DFT results

hexagonal close-packed Ir (biaxial ε∥ = +3%, (11-20) plane) was studied in MEAM (force field), where its strain energy Es equals 56.94 meV per atom and its average in-plane normal stress (+ tensile, − compressive) equals 20.43 GPa.

Within MACE-MPA-0 (machine-learned potential), LaTaO4 (Cmc21) (biaxial ε∥ = -2.4%, (001) plane) is found to have a strain energy Es of 10.56 meV per atom and an average in-plane normal stress (+ tensile, − compressive) of -4.969 GPa.

Within DFT (PBE), RbLuSe2 (R-3m) (ε_[0001] = -3%, uniaxial) is found to have a strain energy Es of 5.105 meV per atom and a longitudinal stress in uniaxial tension (+) or compression (−) of -1.788 GPa.

InGaAlP3 (P3m1) (biaxial ε∥ = -1%, (10-10) plane) was studied in DFT (PBE), where its strain energy Es equals 1.939 meV per atom and its average in-plane normal stress (+ tensile, − compressive) equals -1.490 GPa.

A two-dimensional (2D) nanosheet of WSeTe (strained +1% along both in-plane axes) was studied in MS2, where its strain energy Es equals 2.608 meV per atom and its mean normal membrane stress (tension positive) equals 1.283 N/m.

Within PET-OMat-S+D3(BJ) (machine-learned potential), AlB7N8 (Cmm2) (-3% uniaxial strain along [001], other dimensions held) is found to have a strain energy Es of 20.92 meV per atom and a longitudinal stress in uniaxial tension (+) or compression (−) of -24.58 GPa.

Within GFN1-xTB (tight binding), ordered Ge0.8Si0.2 (C2/m) (biaxial ε∥ = -1.6%, (100) plane) is found to have a strain energy Es of 5.339 meV per atom and an average in-plane normal stress (+ tensile, − compressive) of -2.248 GPa.

Within DFT (PBEsol), ordered In1.5Al0.5O3 (R3) (biaxial ε∥ = +0.8%, (0001) plane) is found to have a strain energy Es of 1.566 meV per atom and an average in-plane normal stress (+ tensile, − compressive) of 2.917 GPa.